Calculated properties

We ran DFT-LDA on GeSi<sub>2</sub>O<sub>6</sub> in C222, orthorhombic ([001] axis strained uniaxially by -2.25%) and found that its theoretical energy gap is 4.47 eV.

We ran revPBE+D3(BJ) on tin(IV) selenide in Pa-3, cubic and found that its theoretical energy gap is 0.00 eV. Experimentally, SnSe2 (P-3m1) has a band gap of 1.03 eV.

When SnSiGe2O8 in P-1 is calculated with DFT-LDA, the theoretical energy gap is 1.85 eV.

When LiNbN<sub>2</sub> in R-3m, rhombohedral is calculated with GGA-PBEsol, the theoretical energy gap is 0.90 eV.